{"formula": "Ti2SnO6 (010) surface", "sg": "Pbcn", "xc": "r²SCAN+U+rVV10", "surface energy σ [J/m2]": 1.54}